Calculated properties

Boltzmann equation in r²SCAN gives Al$_2$S$_3$ [Cc, #9] a wave-like tunneling fraction of the lattice thermal conductivity at 300 K from the Boltzmann transport equation with r2SCAN of 1.21 %, a lattice thermal conductivity anisotropy ratio κ$_{max}$/κ$_{min}$ at 300 K (BTE, r2SCAN) of 1.60, a worst-direction phonon thermal conductivity k$_{ph}$ at 300 K (Boltzmann transport, r2SCAN) of 8.22 W/(m K), a mean fractional phonon linewidth at T = 300 K from r²SCAN Boltzmann transport calculations of 0.83 % and a Tr(κ$_L$)/3 (r2SCAN, T = 300 K) of 10.0 W/(m K).
Boltzmann equation in r²SCAN gives SnGe2Si [I-42d] a wave-like tunneling fraction of the lattice thermal conductivity at 300 K from the Boltzmann transport equation with r2SCAN of 0.58 %, a lattice thermal conductivity anisotropy ratio κ$_{max}$/κ$_{min}$ at 300 K (BTE, r2SCAN) of 1.17, a worst-direction phonon thermal conductivity k$_{ph}$ at 300 K (Boltzmann transport, r2SCAN) of 25.97 W/(m K), a mean fractional phonon linewidth at T = 300 K from r²SCAN Boltzmann transport calculations of 0.26 % and an average lattice thermal conductivity at 300 K from the Boltzmann transport equation with r2SCAN of 28.91 W/(m K).
Boltzmann equation in r²SCAN+rVV10 predicts that Tb$_2$OBr$_3$ [C2/m, #12] has a wave-like tunneling fraction of the lattice thermal conductivity at 300 K from the Boltzmann transport equation with r2SCAN of 4.64 %, a lattice thermal conductivity anisotropy ratio κ$_{max}$/κ$_{min}$ at 300 K (BTE, r2SCAN) of 5.43, a worst-direction phonon thermal conductivity k$_{ph}$ at 300 K (Boltzmann transport, r2SCAN) of 0.85 W/(m K), a mean fractional phonon linewidth at T = 300 K from r²SCAN Boltzmann transport calculations of 1.49 % and an isotropically averaged lattice contribution to the thermal conductivity at 300 K (vdW-corrected r2SCAN) of 2.7 W/(m K).
Boltzmann equation in r²SCAN predicts that ZrCoSb [P6$_3$mc, #186] has a wave-like tunneling fraction of the lattice thermal conductivity at 300 K from the Boltzmann transport equation with r2SCAN of 1.39 % and a mean fractional phonon linewidth at T = 300 K from r²SCAN Boltzmann transport calculations of 0.60 %.
Boltzmann equation in r²SCAN predicts that CaRu2O6 [P-31m] has a wave-like tunneling fraction of the lattice thermal conductivity at 300 K from the Boltzmann transport equation with r2SCAN of 2.72 % and a mean fractional phonon linewidth at T = 300 K from r²SCAN Boltzmann transport calculations of 1.24 %.
Boltzmann equation in r²SCAN+rVV10 predicts that Mg$_4$Te$_3$S [Pmm2, #25] has a wave-like tunneling fraction of the lattice thermal conductivity at 300 K from the Boltzmann transport equation with r2SCAN of 0.94 %, a lattice thermal conductivity anisotropy ratio κ$_{max}$/κ$_{min}$ at 300 K (BTE, r2SCAN) of 1.37, a lowest directional κ$_L$ at 300 K (r2SCAN+vdW) of 7.00 W/(m K), a mean fractional phonon linewidth at T = 300 K from r²SCAN Boltzmann transport calculations of 0.87 % and an average lattice thermal conductivity at 300 K from the Boltzmann transport equation with r2SCAN of 7.91 W/(m K).
Boltzmann equation in r²SCAN+rVV10 predicts that MgCdSn2P4 [I-4] has a wave-like tunneling fraction of the lattice thermal conductivity at 300 K from the Boltzmann transport equation with r2SCAN of 0.34 %, a lattice thermal conductivity anisotropy ratio κ$_{max}$/κ$_{min}$ at 300 K (BTE, r2SCAN) of 1.00, a worst-direction phonon thermal conductivity k$_{ph}$ at 300 K (Boltzmann transport, r2SCAN) of 14.57 W/(m K), a mean fractional phonon linewidth at T = 300 K from r²SCAN Boltzmann transport calculations of 0.59 % and an isotropically averaged lattice contribution to the thermal conductivity at 300 K (vdW-corrected r2SCAN) of 14.6 W/(m K).
Boltzmann equation in r²SCAN gives GaAlO$_3$ [R32, #155] a wave-like tunneling fraction of the lattice thermal conductivity at 300 K from the Boltzmann transport equation with r2SCAN of 3.00 %, a lattice thermal conductivity anisotropy ratio κ$_{max}$/κ$_{min}$ at 300 K (BTE, r2SCAN) of 1.10, a smallest principal value of the lattice thermal conductivity tensor at 300 K calculated with the r²SCAN functional of 14.3 W/(m K), a mean fractional phonon linewidth at T = 300 K from r²SCAN Boltzmann transport calculations of 1.30 % and an average lattice thermal conductivity at 300 K from the Boltzmann transport equation with r2SCAN of 14.76 W/(m K).